non-crystalline SiO$_2$ with free OH at an areal density of 1.4 nm⁻², etch step (*O)Si(OH)3 + H2O(g) + H2O(g) → *OH + H2O(g) + Si(OH)4(g) (H2O breaking the last Si-O back bond, with a second H2O as the proton's relay; once the site has reacted with 2 H2O), four-coordinate Si site, Si-O = 1.62/1.62/1.63/1.64 Å in the initial state, 1.64 Å bond dissociates, 1.45 nm² periodic cell by r²SCAN+rVV10 (remark: one patch of a glass that a learned potential made; one site of one small amorphous model; the surface is metastable, as it has a lower form) => highest occupied eigenvalue of the reacted slab, referenced to the vacuum level, with no gas-phase products present -7.43 eV, vacuum-referenced energy of the slab's lowest unoccupied state after reaction and desorption of any volatile product -1.77 eV, change in perpendicular dipole moment per cell from the starting surface to the end of the step (positive towards the vacuum, any evolved gas removed) 0.49 e Å